formula & space group & functional & result \\
\hline
La₄PtIn₁₂ & #229 & r2SCAN meta-GGA & unscreened intraband plasma energy 3.20 eV; ħω of the lowest plasmon 11.81 eV; plasmonic figure of merit −ε′/ε″ at 633 nm 0.55; solar absorptance of an opaque sample 33 %; T_vis of a 10 nm film 21 %; avg. Im ε_inter for λ from 800 to 2500 nm 52 \\
CaLaSn6 & P4/mmm & r2SCAN meta-GGA & distance between the nearest calcium and tin atoms 3.34 Å; minimum Sn–Sn interatomic distance 3.34 Å; distance between the nearest lanthanum and tin atoms 3.37 Å \\